[HSE06 hybrid DFT] NaGdBr4 (space group P2/c): computed band gap = 4.97 eV
[HSE06 hybrid DFT] tetragonal strontium hafnate: computed band gap = 5.75 eV; vs measured: SrHfO3 (cubic perovskite, Pm-3m): band gap = 6.1 eV
[HSE06 hybrid DFT] PbFCl-type calcium fluorobromide: computed band gap = 6.49 eV
[r²SCAN+U+rVV10] copper(II) chromate (space group Cmcm): computed band gap = 1.55 eV
[HSE06 hybrid DFT] In2GaP3 (space group I-4m2): computed band gap = 1.59 eV
[HSE06 hybrid DFT] Bi24TaAs7S48 (space group P1): computed band gap = 1.46 eV
[r2SCAN meta-GGA] CuNi3O6 (space group P-1): computed band gap = 0.00 eV
[r²SCANh] YAg40Sb7S32 (space group Cm): computed band gap = 1.48 eV
[HSE06 hybrid DFT] Ba2Ca2P3 (space group C2/m): computed band gap = 1.33 eV
[r2SCAN meta-GGA] Ti8C7N (space group Fm-3m): computed band gap = 0.00 eV
[HSE06 hybrid DFT] PbGeS2 (space group Pmc21): computed band gap = 1.52 eV
[HSE06 hybrid DFT] Sr2NdBiO6 (space group P21/c) (remark: 4f levels left out): computed band gap = 3.57 eV
[r²SCAN+rVV10] zinc-blende GaSb (space group F-43m), no spin: computed band gap = 0.52 eV; vs measured: GaSb (cubic, F-43m): band gap = 0.72 eV (300 K)
[r2SCAN meta-GGA] Ca2GaAlO5 (space group Ima2): computed band gap = 3.53 eV
[HSE06 hybrid DFT] KZn4P3 (space group R-3m): computed band gap = 1.21 eV
[DD-RSH-CAM with spin-orbit coupling] KIn5S8 (space group C2/m): computed band gap = 2.73 eV
[HSE06 hybrid DFT] Ag3AsSe4 (space group I-42m): computed band gap = 0.62 eV
[HSE06 hybrid DFT] Ca2PtN2 (space group Immm): computed band gap = 0.66 eV
[HSE06 hybrid DFT] Tl3GeTe3 (space group P-1): computed band gap = 1.04 eV
[r2SCAN meta-GGA] Ca3Al2TiSi3O13F2 (space group Cc): computed band gap = 3.79 eV
[QSGW] NbBO4 (space group I4_1/amd): computed band gap = 5.43 eV
[HSE06 hybrid DFT] ScNbN2 (space group P63/mmc): computed band gap = 0.40 eV
[HSE06 hybrid DFT] CdAl4As3PSe (space group R3m): computed band gap = 2.12 eV
[HSE06 hybrid DFT] ZrSnTe4 (space group Cmc2_1): computed band gap = 0.50 eV
[HSE06 hybrid DFT] In2SeS2 (space group I41md): computed band gap = 2.71 eV
[rev-vdW-DF2] Sb8Te3 (space group R-3m): computed band gap = 0.00 eV
[r²SCAN+rVV10] ordered Sr0.2Ca0.8O (space group R-3m): computed band gap = 3.95 eV
[B3LYP] Ba7InTa16O48 (space group Cm): computed band gap = 1.78 eV
[HSE06 with spin-orbit coupling] NaSn3P3 (space group Pmc2_1): computed band gap = 1.66 eV
[HSE06 hybrid DFT] Pb8Te (space group I4/mmm): computed band gap = 0.00 eV
[HSE06 hybrid DFT] AsS2 (space group P21): computed band gap = 2.06 eV
[HSE06 hybrid DFT] BaDy2Te4 (space group Pnma) (remark: 4f levels left out): computed band gap = 1.41 eV